DFT results

r²SCAN ΔSCF on r²SCAN+rVV10 geometries predicts that a surface Co atom (bonded to 9 Co, and to Cl of the adsorbate; 0.1 Å above the adsorbate-free surface's top heavy atom; one of 6 alike) beside reacted AlMeCl2 (split into CH3Al (on Co) and 2 × Cl (on Co)) on bare Co(0001) (coverage 1.19 per nm²) (remark: its lab check passed, but had no case like this; other products may be lower; about the mean of a spin-split line) has a Co 2p3/2 core-level shift with respect to the substrate line of -0.12 eV, an initial-state term of ΔE_B(Co 2p3/2) relative to the substrate line of -0.14 eV and a Co 2p3/2 core-level shift from the substrate line (final-state part only) of 0.02 eV.